Calculated properties

| formula | method | shortest adsorbate-surface Al-Al bond length [Å] | nearest-neighbour Al_ads–Ti_surf distance [Å] | nearest-neighbour F_ads–Al_surf distance [Å] | length of the longest Al-F bond within the adsorbed species [Å] |
|---|---|---|---|---|---|
| AlF3 adsorbed on Al-terminated γ-TiAl(110) | rev-vdW-DF2 | 2.77 | 2.77 | 1.90 | 1.83 |